amorphous Ta2O5, reaction Ta-O + H2S → Ta-SH + H-O of one molecule with one Ta-O bond, at one 1.94 Å bond picked for a low product, with the attacked Ta bonded to 6 O, and the leaving O to 2 Ta at an angle of 133° to the bond, at the transition state by r²SCAN+rVV10 (remark: a learned potential made the glass; other bonds change too; the attacked bond doesn't fully break; a higher saddle may lie on the way) => partial charge of the attacked tantalum from Bader analysis 2.96 e, q_Bader(leaving O) -1.16 e, Bader charge q of the S from the incoming molecule -0.28 e, partial charge (Bader) on the transferred H 0.35 e